DFT results

At the r²SCAN-D4/SMD//B3LYP-D4 level, the aqueous oxidation of the Ge-Ge bond of GeH3-GeH3 (a cluster model of germanium) by H2SO5 (3 further explicit waters, etchant at 1 mol/L, its parts already together, one-step oxidation) (remark: this method missed its lab check) shows a Gibbs energy of the reactant complex relative to the separated reactants (25 °C) of 30.9 kJ/mol, a Gibbs energy of the transition state relative to the separated reactants (2 Ge-O bonds form, Ge-Ge breaks, O-O breaks and 2 H transfers, 25 °C) of 89.5 kJ/mol and a Gibbs energy of the product complex relative to the separated reactants (25 °C) of -339.7 kJ/mol.

At the HSE06 on r²SCAN geometries level, an O atom (bonded to 3 Ga; 3.42 Å from the defect) at an O vacancy holding one H (charge +1; as H on metal; the missing O was bonded to 3 Ga; nearest metals Ga at 2.0 Å, Ga at 2.0 Å, Ga at 2.2 Å, Ga at 3.1 Å and Ga at 3.3 Å) in amorphous Ga2O3 (remark: such values missed their lab check; a learned potential made the glass) shows a quadrupole coupling C_Q of ¹⁷O of 5.21 MHz.

At the RPBE+D4 level, diffusion of the interstitial N in bulk C54 TiSi2 (remark: the same calculation in r2SCAN missed its lab check) shows a migration barrier of 0.90 eV.

At the rev-vdW-DF2 level, an ordered monolayer of the phosphonic acid C11H25O4P (R-PO(OH)2 → RPO3H* + H*, R = 11-hydroxyundecyl, H* on a surface anion) on bare w-ZnO(10-10) (2.98 molecules per square nanometre, with 1 in the computational cell) (remark: this kind of calculation missed its lab check; such changes were mostly too negative) shows a change in work function on coating (the step in the vacuum level, with no band bending) of -1.27 eV.

According to r²SCAN on HSE06 geometries, the oxygen–hafnium complex (O_{i}–Hf_{Zr}) in m-ZrO2 (charge -1, spin 1/2, about C1 symmetry, nucleus: Hf with 7 O at 2.05 to 2.26 Å, part of the defect, 3.23 Å from the atom with the most spin) (remark: this charge is never the stable one; the isotropic part lacks core polarization) has an isotropic ¹⁷⁷Hf hyperfine coupling a of -11.1 MHz and an axial ¹⁷⁷Hf hyperfine coupling b (A∥ = a + 2b) of -0.38 MHz.

According to r²SCAN+rVV10, polar orthorhombic (Pca21) HfO2 with Al on 6.25% of the cation sites and H on 3.12% of the anion sites (σ = 0, single SQS configuration, Hf30Al2O62H2) has an effective coordination number of Al of 5.8, a mean bond length of Al of 1.941 Å, an effective coordination number of Hf of 6.7, a mean bond length of Hf of 2.120 Å, an effective coordination number of O of 3.3 and a mean bond length of O of 2.108 Å.

At the r2SCAN level, the scandium–boron complex (Sc_{Ga}–B_{Ga}) in wurtzite GaN (defect charge of 0) shows a Bader charge of N (one atom 1.1 Å from the defect's centre) of -1.81 e, a Bader charge of N (one atom 1.9 Å from the defect's centre) of -1.70 e, a Bader charge of N (mean over 2 atoms 2.7 Å from the defect's centre) of -1.66 e, a Bader charge of Ga (mean over 4 atoms 2.7 Å from the defect's centre) of 1.59 e, a Bader charge of N (mean over 2 atoms 2.8 Å from the defect's centre) of -1.73 e and a Bader charge of N (one atom 3.5 Å from the defect's centre) of -1.67 e.

According to RPBE//rev-vdW-DF2, the reaction CoCp(CO)2* → Co(cyclo[CCHCHCHCH])(CO)2* + H* on Co/Si-terminated CoSi2(110) (remark: it probably has a faster way to split) has an activation barrier from the adsorbed reactant of 1.02 eV and an energy of the transition state relative to the gas-phase reactant of 0.74 eV.

At the RPBE at r²SCAN's lattice level, a fluorine dopant on an oxygen site in wurtzite BeO (charge -1, Cs symmetry, atom: the defect's F, with 3 Be as neighbours) shows a single-atom (Einstein) wavenumber (stiffest axis, with all other atoms held) of 614 cm-1.

At the rev-vdW-DF2 level, the reaction AlH(N(CH3)2)2* → Al(N(CH3)2)2* + H* on Al/Cu-terminated θ-CuAl2(101) (remark: this method puts whole depositions too far uphill) shows a reaction energy (each species adsorbed separately) of 0.18 eV.

At the harmonic transition-state theory on RPBE//rev-vdW-DF2 level, RuF5* → RuF4* + F* on Ru(0001) precovered with 11.8 F/nm² (surface cell area 1.02 nm²) (remark: an adsorbed state may be short-lived; the barrier may be too high, as the path starts above the reactants' lowest state; may be too fast, as any rise to the separated fragments isn't counted; the reactant is unbound in this method, so this means little) shows a log10 of the forward rate constant in s⁻¹ (200 °C) of 9.3, a log10 of the forward rate constant in s⁻¹ (300 °C) of 10.2 and a log10 of the forward rate constant in s⁻¹ (400 °C) of 10.8.

At the LAK ΔSCF on r²SCAN geometries level, an O atom (neighbours Ga at 1.82 Å (which has 4 O), Ga at 1.86 Å (4 O), Zn at 1.93 Å (3 O); 2.8 Å from the defect) at an O vacancy holding one H (charge +1; as H on metal; the missing O was bonded to 2 Ga and 1 Zn; nearest metals Ga at 1.8 Å, Zn at 2.0 Å, Ga at 3.1 Å, Ga at 3.5 Å and Zn at 3.6 Å) in amorphous Ga-Zn oxide (Ga:Zn = 1:1) (remark: not checked against measurements; a learned potential made the glass; without the cell's charged background, about 0.2 eV higher per unit of positive charge) shows a core-level O 1s binding-energy shift (relative to its element's mean in the defect-free film) of 0.41 eV.

At the rev-vdW-DF2 level, an ordered monolayer of the phosphonic acid C11H26NO3P (R-PO(OH)2 → RPO3H* + ½ H2, R = 11-aminoundecyl) on clean Co(0001) (3.81 molecules per square nanometre, with 1 in the computational cell) (remark: this kind of calculation missed its lab check; such changes were mostly too negative) shows a change in work function on coating of -2.45 eV.

At the PBEsol on HSE06 geometries level, Se on O's site in α-Al2O3 (R-3c) (charge +1, spin 1/2, about C2 symmetry, nucleus: Al with 5 O at 1.75 to 2.11 Å and 1 Se at 2.18 Å, 2.18 Å from the atom with the most spin, mean of 2 alike) (remark: this charge is never the stable one; the isotropic part lacks core polarization) shows an isotropic ²⁷Al hyperfine coupling a of -12.3 MHz and an axial ²⁷Al hyperfine coupling b (A∥ = a + 2b) of 0.18 MHz.

According to rev-vdW-DF2, the GaAs(110)-supported Mo_2 cluster (bare support) (lowest energy found, reactions with the surface allowed) (remark: the same calculation in r2SCAN+rVV10 missed its lab check; may include a change of the surface itself; an atom lies within the surface; it reacts with the surface, and a lower structure may well be missing) has a binding energy per atom against isolated adatoms (positive if bound) of 0.58 eV.

According to LAK on r²SCAN geometries, an O atom (bonded to 3 In; 3.43 Å from the defect) at an O vacancy holding one H (charge +1; as H on metal; the missing O was bonded to 3 In; nearest metals In at 2.1 Å, In at 2.3 Å, In at 2.4 Å, Zn at 3.1 Å and In at 3.8 Å) in non-crystalline In-Zn oxide of metal composition In:Zn = 5:1 (remark: such values missed their lab check; a learned potential made the glass) has a quadrupole coupling C_Q of ¹⁷O of 3.98 MHz.